Computed values

ordered InGa0.5Al0.5O3 (P-6m2, #187), under biaxial strain of +3.6% in the (0001) plane, other dimensions fixed | PBE0@PBE | calculated smallest direct gap: 3.875 eV
CsCl-type MgAg, at 8 GPa | vdW-DF-C09 | calculated E_g: 0.00 eV; vs experimental value: MgAg (Pm-3m) at ambient pressure: band gap = 0 eV (metallic, no gap)
HfZrMo4 (F-43m), -3% uniaxial strain along [001], other dimensions held | PBE | D(E) averaged from about 0.2 eV below to about 0.2 eV above E_F: 0.536 states/eV per atom | total energy per atom referenced to zero strain: 15.21 meV atom⁻¹ | longitudinal stress in uniaxial tension (+) or compression (−): -8.818 GPa
HfSc3N4 (hafnium scandium nitride) (Pm-3m, #221) | PBE | atomic volume: 11.5 A^3/atom